Computed values

a-InGaZnO (In:Ga:Zn = 3:1:1), In atom (bonded to 6 O at 2.06 to 2.57 Å), undefected host, quenched structure no. 4 by r2SCAN (remark: such values missed their lab check, which had only other elements; a learned potential made the glass) => quadrupole coupling C_Q of ¹¹⁵In 283 MHz, field-gradient asymmetry η 0.60
aqueous conversion of [Zn(C4H5O6)(H2O)4]⁺ (octahedral, singlet, ligand bound by 1 alcohol OH and 1 carboxyl O, protonated at alcohol O, carboxyl O and coordinated alcohol O) to [Zn(C4H5O6)(H2O)5]⁺ (octahedral, singlet, ligand bound by 1 carboxyl O, protonated at alcohol O ×2 and carboxyl O), balanced by liquid water; ligand, in any protonation state: L-tartrate by ωB97M-V/SMD//B3LYP-D4 with 12 explicit outer waters and a learned potential's vibrations (remark: not checked against measurements; unsure by about 10 kJ/mol) => standard Gibbs energy change at 25 °C 18.0 kJ/mol
gaseous GeCl3(OCH2CF3), name: trichloro(2,2,2-trifluoroethoxy)germane by ωB97M-V//ωB97X-D3(BJ) => change in the cation's energy on relaxing from the neutral's geometry -0.80 eV, change in the anion's energy on relaxing from the neutral's geometry -1.62 eV
a free-standing (001) film of 6 cation layers cut from brookite (Pbca) TiO2, indexed on a 9.2 × 5.4 × 5.1 Å cell, with 5 HF taken up on each face per 50 Å² cell by r2SCAN+rVV10 (remark: the same calculation in HSE06 missed its lab check; some molecules are loosely bound and turn easily; sensitive to the arrangement of H; the k-mesh can miss a band edge) => ionisation energy (from the bulk band edge, mean of both faces) 7.70 eV
SiOCH, modeled as methylated amorphous SiO2 with 2.8 Si-CH3 and 1.4 OH per nm², reaction O-H* + HfCl4 → O-HfCl3* + HCl at a full inhibitor layer of acetic acid (bound by AcOH + OH* → C2H3O2* + H2O; 0.7 per nm²), supercell area 1.45 nm², p_gas = 10 Pa by transition-state theory on optB88-vdW//r2SCAN+rVV10 (remark: not checked against measurements; one patch of a glass that a learned potential made; the slab may have a lower form; with estimated vibrations) => Arrhenius activation energy of the reaction from the adsorbed state (250 °C) 1.20 eV, log10 of the rate constant of the reaction from the adsorbed state in s⁻¹ (250 °C) 1.6, log10 of the reverse rate constant in s⁻¹ (250 °C) 9.6, Arrhenius activation energy of desorption of the gaseous product (250 °C) 0.20 eV, log10 of the rate constant of desorption of the gaseous product in s⁻¹ (250 °C) 12.1, log10 of the reaction probability per collision (250 °C) -5.0
a-Si3N4 with 4.3 NH2/nm² and 4.3 NH/nm², reaction Mo(PhEt)2 → Mo(PhEt)* + PhEt (Mo(PhEt)2 = bis(ethylbenzene)molybdenum) at a full inhibitor layer of acetic acid (bound by AcOH + NH2* → C2H3O2* + NH3; 4.3 per nm²), less one molecule per cell,, supercell area 1.16 nm², p_gas = 10 Pa by transition-state theory on HSE06-D3(BJ)//r2SCAN+rVV10 (remark: not checked against measurements; from a constrained structure, not a true saddle; its edge-sharing tetrahedra may be unusually reactive; one patch of a glass that a learned potential made; the slab has a lower form; the true top may be higher; with estimated vibrations) => log10 of the rate constant of the reaction from the adsorbed state in s⁻¹ (250 °C) -9.6
[W(OH)4(H2O)2](aq), distorted octahedral, triplet by ωB97M-V/SMD//B3LYP-D4 with no outer waters => lowest Wiberg bond order from W to hydroxide 0.68, highest Wiberg bond order from W to hydroxide 0.80, lowest Wiberg bond order from W to water 0.25, highest Wiberg bond order from W to water 0.28
Al(N(CH3)2)2(Cp)* → Al(N(CH3)2)2* + (Cp)* on the Al/Rh-terminated RhAl(110) surface by harmonic transition-state theory on RPBE//rev-vdW-DF2 (remark: an earlier saddle may be higher) => log10 of the forward rate constant in s⁻¹ (200 °C) 13.0, log10 of the forward rate constant in s⁻¹ (300 °C) 13.1, log10 of the forward rate constant in s⁻¹ (400 °C) 13.1, log10 of the backward rate constant in s⁻¹ (300 °C, per site at unit coverages) 2.0, log10 of the reaction probability per collision from the gas (300 °C) -6.8